Calculated properties

Task: estimate the DFT-r2SCAN result for TiTaIn2 (space group P4/mmm).
Answer: density of states within about 0.2 eV of the Fermi level 0.540 states/eV per atom and mean Fermi velocity 4.194 10⁵ m/s

Task: estimate the PET-OMat-S (machine-learned potential) result for the point defect Mo_In (6-fold site) in In3Se4 (space group R-3m) (1 in every 12 substituted) (remark: doubtful: it includes the strain energy of another functional's geometry).
Answer: substitution energy 1.31 eV

Task: estimate the DFT-PBEsol result for the point defect Hf_Zr in AgFeZr2F11 (space group C2/m) (1 in every 4 substituted).
Answer: substitution energy -0.08 eV

Q: What does DFT-r2SCAN give for the point defect Cr_Ru in RuAl6 (space group Cmcm) (1 in every 4 substituted) (remark: doubtful)?
A: The substitution energy is 1.93 eV.